{"compound": "LaHS₂", "space_group": "P2₁/m", "method": "DFT (PBEsol)", "electron effective mass m* [m₀]": 1.58}
{"compound": "CuAlI4", "space_group": "I-4", "method": "N12", "remark": "doubtful: it relaxed to a cell whose proportions differ from the given one's by over 8%", "electron effective mass m* [m₀]": 0.44}
{"compound": "GaIn₂AsPSb", "space_group": "Cm", "method": "HSE06 hybrid DFT", "electron effective mass m* [m₀]": 0.04}
{"compound": "ordered K₂S₀.₅Se₀.₅", "space_group": "C2/m", "method": "DFT-LDA", "electron effective mass m* [m₀]": 0.25}
{"compound": "ordered Hg₀.₂₅Mg₀.₂₅Zn₀.₅Se₀.₂₅Te₀.₇₅", "space_group": "Pm", "method": "r2SCAN meta-GGA", "electron effective mass m* [m₀]": 0.12}
{"compound": "K2SrOsO6", "space_group": "Fm-3m", "method": "r²SCAN+D3(BJ)", "electron effective mass m* [m₀]": 0.87}
{"compound": "ZnMg₃Cd₂Se₆", "space_group": "P1", "method": "r2SCAN meta-GGA", "electron effective mass m* [m₀]": 0.17}
{"compound": "InAl4P5", "space_group": "Cm", "method": "MS-B86bl", "remark": "doubtful", "electron effective mass m* [m₀]": 0.35}